- double perovskite La₂NiIrO₆: r2SCAN+U bulk/shear modulus ratio 3.11, longitudinal wave velocity 5.43 km/s, sound velocity v_T (shear mode) 2.58 km/s, average speed of sound 2.90 km/s, θ_D 372 K, minimum phonon thermal conductivity 1.1 W/m·K